DFT results

r2SCAN predicts that Na4Sn3F10 (C2/c) has an electron DOS effective mass of 3.7 m_e, an effective conduction band density of states (300 K) of 1.8e+20 per cm³, an energy distance from the lowest conduction band to the next of 0.00 eV, a valence-band hole effective mass of 3.5 m_e, a valence-band density-of-states effective mass of 5.5 m_e and a Nv at 300 K of 3.2e+20 per cm³.
r2SCAN+U gives FeV(PO4)2 (P1) a fully spin-polarised energy range at the top of the valence band of 0.64 eV and a CBM offset between the two spin channels of 0.01 eV.
r2SCAN predicts that Rb2U3ZrO12 (R-3m) has a theoretical smallest direct gap including spin–orbit coupling (SOC) of 1.71 eV.
r2SCAN gives zinc hexafluorogermanate (P-31c) a volume of 11.5 Å³ per atom.
r2SCAN predicts that Hf2Pd4ZnAl (P-3m1) has a modulus of elasticity in shear of 49.9 GPa, a modulus of elasticity in tension of 136 GPa, a Poisson's ratio of 0.36, a density of 10.8 g/cm³, a bulk modulus of 163 GPa and a universal anisotropy index (5G_V/GR + KV/KR − 6) of 0.24.
r2SCAN predicts that YbPtSi (Pnma) has a bare conduction-electron plasma energy Ep of 3.07 eV, a minimum Drude plasma frequency over polarization directions of 2.27 eV, a lowest plasmon energy of 16.71 eV, a −ε′/ε″ (633 nm) of 0.10, a solar absorptivity of the opaque material of 43 % and a fraction of daylight transmitted by a 10-nm-thick film of 34 %.
r2SCAN predicts that Ti2TaPtN (P4/mmm) has a theoretical electronic band gap of 0.00 eV.
r2SCAN gives LaZn2Sn2 (I4/mmm) a volume of 23.5 Å³ per atom.
r2SCAN predicts that Ca3Al4Si6 (P-3m1) has a bare conduction-electron plasma energy Ep of 2.25 eV, a minimum Drude plasma frequency over polarization directions of 0.41 eV, a lowest plasmon energy of 14.68 eV, a solar absorptivity of the opaque material of 59 %, a fraction of daylight transmitted by a 10-nm-thick film of 29 % and a width of the hyperbolic region of 0.23 eV.
r2SCAN predicts that Mg4NiPt3 (I4/mmm) has a real part of the dielectric constant at a wavelength of 633 nm of -12 and an imaginary part of the dielectric constant at a wavelength of 633 nm of 16.
r2SCAN predicts that Sr2CaLaO4 (P2/m) has a mean Bader charge on strontium atoms of 1.42 e, a mean Bader charge on calcium atoms of 1.49 e, a mean Bader charge on lanthanum atoms of 1.75 e and a mean Bader charge on oxygen atoms of -1.52 e.
r2SCAN+rVV10 gives MgGa2Se4 (I-4) an EFG Vzz (Mg) of 0.44 ×10²¹ V/m², a quadrupole asymmetry parameter for magnesium of 0.00, a magnitude of the Mg quadrupole coupling constant of 2.13 MHz, a highest Mg NQR frequency of 0.638 MHz, an EFG Vzz (Se) of -21.1 ×10²¹ V/m² and a quadrupole asymmetry parameter for selenium of 0.76.